First-principles data

- Ge(100)-(2×1), with one H on each dimer atom, etch step (*Ge)2(*GeH)GeCl + Cl(g) → (*Ge)2GeCl2 + *GeH• (Cl• breaking the Ge-Ge dimer bond), 1.28 nm² cell: r2SCAN+rVV10 (remark: this method missed its lab check on barriers; a barrierless path may exist; a lower path may exist; its electronic state is in doubt; semilocal DFT tends to lower or remove radicals' barriers; the etchant has already bound at the start; the saddle may be that of another motion) activation energy from the initial state 0.09 eV, overall barrier height, max(Ej − Ei) for state j after state i 0.09 eV
- hydroxylated α-Al2O3(0001) with 15.3 bridging OH/nm², reaction O-H* + Ni(iPr-amd)2 → O-Ni(iPr-amd)* + HiPr-amd (first ligand exchange; iPr-amd = N,N'-diisopropylacetamidinato), 1.37 nm² supercell: RPBE//r2SCAN+rVV10 (remark: r2SCAN+rVV10 missed its lab check on barriers; a higher saddle may lie on the way; a spin crossing wasn't calculated; crowded by its periodic images) Ea (relative to the adsorbed state) 1.62 eV, transition state energy with respect to the isolated reactants 2.71 eV, Ea,rev (from adsorbed products) 0.76 eV
- amorphous SiO2 surface bearing 1.4 free OH groups per square nanometer, etch step (*O)Si(OH)3 + H2O(g) + H2O(g) → *OH + H2O(g) + Si(OH)4(g) (H2O breaking the last Si-O back bond, with a second H2O as the proton's relay; once the site has reacted with 2 H2O), at the Si atom initially coordinated to four O atoms at 1.62, 1.62, 1.63 and 1.64 Å, breaking the 1.64 Å bond, 1.45 nm² supercell: HSE06-D3(BJ)//r2SCAN+rVV10 with a CCSD(T) cluster correction (remark: r2SCAN+rVV10 missed its lab check on barriers; a higher saddle may lie on the way; one patch of a glass that a learned potential made; one site of one small amorphous model; the surface is metastable, as it has a lower form) forward barrier from the adsorbed state 1.30 eV, barrier height relative to the separated reactants 0.19 eV, Ea,rev (from adsorbed products) 0.86 eV, maximum energy increase from any state to any later state along the reaction path, counting desorption 2.07 eV
- Si(110), with one H on each top Si atom, etch step (*Si)(*SiH)2Si• + COF2(g) → (*Si)(*SiH)2SiF + COF(g) (the dangling bond taking F from COF2), 1.25 nm² cell: HSE06-D3(BJ)//r2SCAN+rVV10 (remark: this method missed its lab check on barriers; semilocal DFT tends to lower or remove radicals' barriers) forward barrier from the adsorbed state 1.41 eV, barrier height relative to the separated reactants 1.22 eV, Ea,rev (from adsorbed products) 1.71 eV, maximum energy increase from any state to any later state along the reaction path, counting desorption 1.41 eV
- (100) surface of LiF, ligand transfer F* + Al(C2H5)3 → C2H5* + AlF(C2H5)2, which hands C2H5 to a top Li atom (originally bonded to 5 F), 1.18 nm² supercell: rev-vdW-DF2//r2SCAN+rVV10 (remark: r2SCAN+rVV10 missed its lab check on barriers; a higher saddle may lie on the way; a lower path may exist; the saddle covers only part of the step) activation energy Ea, referenced to the adsorbed state 2.23 eV, TS energy relative to separated reactants 1.26 eV, barrier for the reverse step, starting from an intermediate 1.35 eV, highest overall barrier between any state and a later state, with the desorption step counted 2.59 eV
- β-Si3N4(0001) (NH2: 6.0 nm⁻², NH: 6.0 nm⁻²), etch step (*N)2(*NH)Ge(NH2) + HCl(g) → (*N)2(*NH)GeCl + NH3(g) (HCl replacing NH2; Ge in place of the reacting Si atom), cell area 1.50 nm²: HSE06-D3(BJ)//r2SCAN+rVV10 with a ωB97M-V cluster correction (remark: r2SCAN+rVV10 missed its lab check on barriers; a higher saddle may lie on the way; a proton is already shared or passed in the adsorbed state; the saddle covers only a later part of the step) forward barrier from the adsorbed state 1.33 eV, maximum energy increase from any state to any later state along the reaction path, counting desorption 1.33 eV
- clean silicon (001) 2×1 surface under an equibiaxial in-plane strain of +1.5%, reaction Sn (adatom) + Si (top layer) → Sn (top layer) + Si (adatom) (an adatom's exchange into the top layer), 2.44 nm² supercell: rev-vdW-DF2//r2SCAN+rVV10 (remark: not checked against measurements; a higher saddle may lie on the way; its electronic state is in doubt) E_act 1.12 eV, activation energy for the back reaction 0.93 eV
- otherwise clean InAs(110) surface, reaction H2(g) + Cl* → H* + HCl(g) (exchange with a surface group; the molecule's H atom bonds to the surface group's Cl atom, and the rest of the molecule stays on the surface) at a surface In atom, H* on an As next to the site, 1.57 nm² cell: ωB97M-V//r2SCAN+rVV10 (remark: not checked against measurements; a lower path may exist) Ea (relative to the adsorbed state) 1.92 eV, transition state energy with respect to the isolated reactants 1.77 eV, Ea,rev (from adsorbed products) 0.73 eV